Computed values

With r2SCAN meta-GGA, we obtain for interstitial nitrogen (N_i) in PZT 50/50 (space group R3m) a QTAIM charge of the N atom with the defect in the +3 charge state of 0.40 e, a QTAIM charge of the N atom with the defect in the 0 charge state of -0.52 e and a QTAIM charge of the N atom with the defect in the -1 charge state of -0.85 e.
Calculations on interstitial nitrogen (N_i) in cubic diamond (carbon) with r2SCAN meta-GGA yield a QTAIM charge of the N atom with the defect in the +1 charge state of -1.58 e, a QTAIM charge of the N atom with the defect in the 0 charge state of -1.57 e and a QTAIM charge of the N atom with the defect in the -1 charge state of -1.51 e.